Crystal  Symmetry  System  Theory  CQ(⁸⁷Sr) [MHz]  Voronoi atomic spin population ρ [electrons]
HfZrO4 (HZO)  Pc  N_{O}–Sr_{Hf} complex, polar orthorhombic phase, Hf and Zr in alternate (001) planes, charge +2, spin 1/2, on the O site with 2 Hf and 1 Zr at a mean 2.11 Å, about C1 symmetry, nucleus: Sr with 7 O at 2.26 to 2.79 Å and 1 N at 2.53 Å, part of the defect, 2.53 Å from the atom with the most spin  DD-PBE0 on HSE06 geometries  79.4  0.004